First-principles data

| formula | symmetry | case | method | remark | result | experiment |
|---|---|---|---|---|---|---|
| GeAsSe | - | Ga dopant on a Ge site (Ga_Ge) (site 2 of 2) in a sheet, 1 out of 8 | PBEsol | doubtful | net magnetic moment of the simulation cell (spin only) 0.997 Bohr magnetons | - |
| hexagonal WO3 | P6/mmm | neutral O vacancy (site 1 of 2), 24-atom cell | PBEsol | - | average outward displacement of the defect's nearest neighbors 0.172 angstrom; largest displacement of a host atom 0.345 angstrom | - |
| 1T-zirconium ditelluride | - | - | LDA | - | average DOS within approximately ±0.4 eV of the Fermi level 0.324 states/eV per atom | - |
| CuAlSnO4 | Imma | - | PBE | - | maximum local spin moment 0.115 Bohr magnetons | - |
| rock-salt ZrN | Fm-3m | (001) surface, 4.6 Å film | rev-vdW-DF2 | doubtful: it includes the strain energy of another functional's geometry | surface energy γ 1.70 J/m^2 | - |
| 2H-SiC | P63mc | (10-10) surface, 13.3 Å film, hydrogen-capped | PBEsol | - | theoretical bandgap energy 2.45 eV | bulk SiC (2H, P63mc): band gap = 3.33 eV (indirect) |
| ordered Sc0.5In0.5N | Pmn21, #31 | C dopant on a N site (C_N) (next to 1 In and 3 Sc), 1 out of 16 | r²SCAN | - | a-axis length 3.518 angstrom; b 6.964 angstrom; lattice constant c 4.935 angstrom; average nearest-neighbor distance at the 4-coordinate dopant site 2.202 angstrom; per-atom volume change ΔV/V0 0.852 % | - |
| Cd5ZnSe6 | R3, #146 | neutral Cd vacancy (V_Cd) (site 3 of 3), supercell size: 24 atoms | PBE | - | average outward displacement of the defect's nearest neighbors -0.094 angstrom; largest displacement of a host atom 0.265 angstrom | - |
| FeBiSbTe4 | R3m | - | optB88-vdW | - | average DOS within approximately ±0.2 eV of the Fermi level 0.685 states/eV per atom; degree of spin polarisation around EF -70.02 %; maximum local spin moment 3.232 Bohr magnetons | - |
| Ti8CN3 | Cmmm | S substituting for N (site 2 of 2), 1 in 6 | LDA | doubtful: it includes the strain energy of another functional's geometry | energy of substitution 2.38 eV | - |
| RuCuAl4 | I422, #97 | Ga dopant on an Al site (Ga_Al), 1 out of 16 | PET-OMat-S (machine-learned potential) | - | energy of substitution 0.21 eV | - |
| ordered Ga0.4Al0.6As | Cm, #8 | (11-20) surface plane, 4.0-Å-thick slab | PBEsol | - | theoretical direct band gap 1.857 eV | - |
| AuCuSn8 | C222, #21 | (010) surface plane, 17.4-Å-thick slab | PBEsol | - | E_vac − EF 4.07 eV | - |
| InSbSTe2 | R3m, #160 | ultrathin sheet, 2-layer stack | r²SCAN+D3(BJ) | - | average nearest-neighbor distance ⟨dNN⟩ 2.847 angstrom; thickness between the outermost atoms 16.80 angstrom; mean interlayer distance 9.876 angstrom | - |
| Ta2NbN3 | P-6 | C substituting for N, 1 in 18 | PBE | - | average DOS within approximately ±0.4 eV of the Fermi level 0.107 states/eV per atom | - |
| HfMoC | P3m1, #156 | (11-20) surface plane, 6.3-Å-thick slab | PBE | - | average nearest-neighbor distance ⟨dNN⟩ 2.095 angstrom; slab thickness between the outermost nuclei 4.730 angstrom; shortest interatomic contact 1.985 angstrom | - |
| ordered Cd0.2Zn0.8Se | I-4m2, #119 | - | LDA | doubtful: it includes the strain energy of another functional's geometry | formation energy from the elements -0.62 eV per atom | - |
| HgZn4S5 | R3m | - | PBEsol | - | formation energy from the elements -0.66 eV per atom | - |
| CsCl-type nickel monoaluminide | - | (110) surface plane, 4.1-Å-thick slab | MEAM (force field) | - | surface energy γ 1.65 J/m^2 | - |
| Zn6S5Se | P3m1, #156 | neutral Zn vacancy (V_Zn) (site 5 of 6), relative to the pure elements, supercell of 36 atoms | PBE | - | energy of formation 3.20 eV | - |
| WTiO4 | P21/c | (001) surface, 9.9 Å film | PBE | - | average nearest-neighbor distance ⟨dNN⟩ 1.890 angstrom; slab thickness between the outermost nuclei 9.214 angstrom; shortest interatomic contact 1.796 angstrom | - |
| CaGa2 | P63/mmc, #194 | (11-20) surface plane, 6.8-Å-thick slab | PBE | - | surface energy γ 0.83 J/m^2 | - |
| GaAlNAs | P3m1, #156 | - | r²SCAN | - | average DOS within approximately ±0.4 eV of the Fermi level 0.085 states/eV per atom | - |
| Al4TeSeS2 | - | sheet | PBEsol | doubtful | IP 5.29 eV | - |